DFT results

Formula & Theory & Remark & Energy barrier for migration along [1$\bar{1}$00] of the pair formed by In on a Ru site and a Ru vacancy [eV] & Energy barrier for migration along [11$\bar{2}$$\bar{6}$] of the pair formed by In on a Ru site and a Ru vacancy [eV] \\
\hline
In diffusion along the symmetric tilt grain boundary of hcp Ru with boundary plane (11$\bar{2}$1) and tilt axis [1$\bar{1}$00] & DFT (r2SCAN) & this method missed its lab check & 1.90 & 1.91 \\